vdW-DF-cx run on rhombohedral SSb4Te2 (R-3m) finished: average volume per atom = 29.3 A^3/atom